Crystal	Case	Method	Remark	Result
Si at the Σ5 symmetric tilt grain boundary on the (310) plane with [001] tilt axis in fcc Al	solute at its minimum-energy site, area per solute 1.01 nm²	DFT-r2SCAN	-	shortest Si-Al distance from the solute 2.53 Å; Bader charge of the Si solute -2.08 e; Voronoi volume of the Si solute 16.3 Å³
Si at the coincidence interface of Al(111) with Ti-terminated TiN(111)	most stable site, one solute atom per 0.90 nm², matched at 13:12 surface cells, rotated by 16.1°, TiN strained by -1.7% and -1.7%	DFT-r2SCAN	an idealized interface, with no sites tried inside the TiN	shortest Si-Al distance from the solute 2.53 Å; shortest Si-Ti distance from the solute 2.63 Å; Hirshfeld magnetic moment of the Si solute 0.00 μB; Voronoi volume of the Si solute 16.6 Å³